First-principles data

[rev-vdW-DF2] CH2CHCCH2* dissociation to CH2CHCCH* + H* at the (110) surface of molybdenum: C-H distance in the transition state (breaking bond) = 1.49 Å, magnitude of the transition state's imaginary frequency (rigid slab) = 892 cm-1, net Bader charge on the adsorbate in the transition state = -1.54 e, zero-point correction to the forward barrier = -0.13 eV
[rev-vdW-DF2] the reaction CHCCHCCHCHO* + O* → CHCCHCCHCO* + OH* on Ru(0001): C-H distance in the transition state (breaking bond) = 1.54 Å, H-O distance in the transition state (forming bond) = 1.41 Å, magnitude of the transition state's imaginary frequency (rigid slab) = 1502 cm-1, net Bader charge on the adsorbate in the transition state = -2.01 e, zero-point correction to the forward barrier = -0.13 eV
[rev-vdW-DF2] CH3OH* dissociation to CH2OH* + H* at the (111) surface of rhodium: C-H distance in the transition state (breaking bond) = 1.47 Å, magnitude of the transition state's imaginary frequency (rigid slab) = 918 cm-1, net Bader charge on the adsorbate in the transition state = 0.02 e, zero-point correction to the forward barrier = -0.17 eV
[rev-vdW-DF2] the reaction CH3CH* → CH3C* + H* on Ir(211): C-H distance in the transition state (breaking bond) = 1.38 Å, magnitude of the transition state's imaginary frequency (rigid slab) = 494 cm-1, net Bader charge on the adsorbate in the transition state = -0.13 e, zero-point correction to the forward barrier = -0.12 eV